Calculated properties

Ni-Ir compound Ni₂Ir (space group P6̄m2, #187) by DFT-HSE06 (remark: doubtful: the run may have ended in a false, metastable or unconverged electronic or spin state; without LO-TO splitting) → highest phonon wavenumber at q = 0 (without LO–TO splitting) 296 cm-1
Rb-Na-Au-Bi compound RbNaAuBi (space group Ama2, #40) by DFT-PBEsol (remark: without LO-TO splitting) → highest phonon wavenumber at q = 0 (without LO–TO splitting) 154 cm-1
ZnHOF (space group R3m, #160), started as Cm by SOGGA11 (remark: without LO-TO splitting) → highest phonon wavenumber at q = 0 (without LO–TO splitting) 3840 cm-1
Pd-Au compound Pd₅Au (space group P4/mmm, #123) by EAM (force field) (remark: without LO-TO splitting) → highest phonon wavenumber at q = 0 (without LO–TO splitting) 204 cm-1
Na₂ScO₆I (space group R3̄, #148) by SOGGA (remark: without LO-TO splitting) → highest phonon wavenumber at q = 0 (without LO–TO splitting) 802 cm-1
nickel tungsten selenide NiWSe₄ (space group P2/c, #13) by DFT-HSE06 (remark: without LO-TO splitting) → highest phonon wavenumber at q = 0 (without LO–TO splitting) 267 cm-1
Hg₂Zn₃Se₄Te (space group R3m, #160), at 8 GPa by BEEF-vdW (remark: without LO-TO splitting) → highest phonon wavenumber at q = 0 (without LO–TO splitting) 256 cm-1
D03 Mg₃Y (space group Fm3̄m, #225) by PET-OMAD-S (machine-learned potential) (remark: without LO-TO splitting) → highest phonon wavenumber at q = 0 (without LO–TO splitting) 240 cm-1
cadmium tin telluride Cd₄SnTe₅ (space group I4/mmm, #139) by MACE-MPA-0 (machine-learned potential) (remark: without LO-TO splitting) → highest phonon wavenumber at q = 0 (without LO–TO splitting) 99 cm-1
L10 AuCu (space group P4/mmm) by EAM (force field) (remark: without LO-TO splitting) → highest phonon wavenumber at q = 0 (without LO–TO splitting) 214 cm-1
barium copper nickel oxide Ba₂CuNiO₄ (space group C2/m, #12), -1% biaxial strain in the (001) plane by DFT-HSE06 (remark: without LO-TO splitting) → highest phonon wavenumber at q = 0 (without LO–TO splitting) 587 cm-1
gallium aluminum nitride GaAlN₂ (space group Cm, #8) by DFT-r2SCAN (remark: without LO-TO splitting) → highest phonon wavenumber at q = 0 (without LO–TO splitting) 725 cm-1